Simulation summary

An O atom (bonded to 1 In, 1 Ga and 1 Zn; 3.98 Å from the defect) at an O vacancy holding one H (charge +1; as H on metal; the missing O was bonded to 2 In, 1 Ga and 1 Zn; nearest metals Ga at 2.0 Å, In at 2.0 Å, In at 2.5 Å, Zn at 2.8 Å and Zn at 3.5 Å) in amorphous InGaZnO4 of low density (4.75 g/cm³) was studied in HSE06 on r2SCAN geometries (remark: such values missed their lab check; a learned potential made the glass), where its NQCC C_Q for ¹⁷O equals 4.96 MHz.